DFT results

UCuGe(11-20) (P-6m2), 10.2 Å film; optPBE-vdW; electronic density of states near the Fermi level (within about 0.2 eV) 2.074 states/eV per atom; spin polarisation in the vicinity of the Fermi level 68.98 %; largest local spin magnetic moment μ_spin 2.429 μ_B
PtAg3(11-20) (R-3m), 7.0 Å film; r2SCAN+SOC (remark: doubtful: it includes the strain energy of another functional's geometry); E_surf 1.3 J/m²
MoFe2Pt3 (P4/mmm); PBEsol+DMFT; long-time d-shell moment in the paramagnet (maximum over sites) 2.563 μ_B; largest instantaneous d-shell magnetic moment 2.792 μ_B
In4AlPSb4(0 1 0) (Imm2), 11.2 Å film; HLE17; electron affinity (EA) 4.7 eV
barium metavanadate(0 1 0) (P2_1/c), 7.9 Å film; LDA+U; ionisation energy 6.4 eV
layered LiMoO2(10-10) (R-3m), 6.4 Å film; PBEsol; electronic density of states near the Fermi level (within about 0.2 eV) 0.398 states/eV per atom
Bi2SbTe (R-3m), (11-20) surface, 6.9 Å film; HSE06; electronic density of states near the Fermi level (within about 0.2 eV) 0.435 states/eV per atom
Bi6Se4S2Te3 (P-1); rev-vdW-DF2; formation enthalpy -0.3 eV atom⁻¹
Cu2ZnSnSeTe3(0 1 0) (Cm), 4.2 Å film; LDA (remark: doubtful: it includes the strain energy of another functional's geometry); E_surf 0.5 J/m²
GaBi2 (I4/mmm); MACE-MPA-0 (machine-learned potential); formation enthalpy 0.1 eV atom⁻¹
GaAl2PAs2(1 0 0) (Immm), 7.2 Å film; vdW-DF-cx; vacuum work function 4.8 eV
Y2CoAg(1 1 0) (P4/mmm), 4.7 Å film; PBEsol+DMFT; long-time d-shell moment in the paramagnet (maximum over sites) 0.305 μ_B; largest instantaneous d-shell magnetic moment 1.439 μ_B; effective mass enhancement 1.237
Al2Se5 (C2/m); LDA; computed max. energy gap near EF 1.121 eV; computed energy gap between occupied and unoccupied states 1.121 eV
Nb2Ni (I4/mcm), Zr-on-Nb substitution, 1 in 16; r2SCAN+rVV10; electronic density of states near the Fermi level (within about 0.4 eV) 0.991 states/eV per atom
PuB12 (Fm-3m), (001) surface, 3.7 Å film; HSE06; magnetic moment per atom 0.4 μ_B/atom
CaCuBi(1 1 0) (F-43m), 11.6 Å film; SOGGA; electronic density of states near the Fermi level (within about 0.2 eV) 0.104 states/eV per atom
Y2HfZrN4 (P2/m); LDA (remark: doubtful); electronic density of states near the Fermi level (within about 0.4 eV) 0.265 states/eV per atom
PtPdGe2 (Pmn2_1); PET-OMAD-S (machine-learned potential); volume per atom 16 Å3/atom
potassium difluorophosphate (Pnma), neutral P vacancy, 24-atom cell; PBEsol; computed energy gap between occupied and unoccupied states 0.752 eV
ordered Ba0.5Sr0.5Au2(1 0 0) (Immm), 7.1 Å film; r2SCAN+SOC (remark: doubtful: it includes the strain energy of another functional's geometry); E_surf 0.8 J/m²
Zr4PtAg (P4/mmm), neutral Zr-on-Ag antisite defect, 24-atom cell; BEEF-vdW; electronic density of states near the Fermi level (within about 0.4 eV) 0.831 states/eV per atom
ScAl5N6 (P-4m2), neutral interstitial H, 48-atom cell, from the pure elements; rSCAN (remark: doubtful: it includes the strain energy of another functional's geometry); defect formation enthalpy ΔHf 1.8 eV
TlInF3 (C2/m), (110) surface, 4.2 Å film; vdW-DF-cx (remark: doubtful: it includes the strain energy of another functional's geometry); E_surf 0.3 J/m²
Ta6Nb (R-3); SevenNet-0 (machine-learned potential); volume per atom 18 Å3/atom